formula & method & remark & result \\
\hline
splitting of CHCHCHCCHCH* into co-products CHCHCHC* and C2H2* on the (10-11) face of ruthenium & harmonic transition-state theory on optB88-vdW//rev-vdW-DF2 & the same calculation in rev-vdW-DF2 missed its lab check on barriers & log10 of the forward rate constant in s⁻¹ (200 °C) 5.3; log10 of the forward rate constant in s⁻¹ (300 °C) 6.7; log10 of the forward rate constant in s⁻¹ (400 °C) 7.6; log10 of the backward rate constant in s⁻¹ (300 °C, per site at unit coverages) 1.3 \\
the reaction CH2CH(CH)O* + O* → CH2CH(C)O* + OH* on Mo(111) & harmonic transition-state theory on optB88-vdW//rev-vdW-DF2 & the same calculation in rev-vdW-DF2 missed its lab check on barriers & log10 of the forward rate constant in s⁻¹ (200 °C, per site at unit coverages) 1.7; log10 of the forward rate constant in s⁻¹ (300 °C, per site at unit coverages) 3.7; log10 of the forward rate constant in s⁻¹ (400 °C, per site at unit coverages) 5.1; log10 of the backward rate constant in s⁻¹ (300 °C, per site at unit coverages) 3.1 \\